Simulation summary

DFT-r2SCAN predicts that KPt2Zn2 (I4/mmm) has a width of the hyperbolic range of photon energy of 0.00 eV, a chroma C* of 1, a lightness L* of 74, a redness a* of 1, a yellowness b* of 0.0 and a least plasma energy over polarisations of 4.06 eV.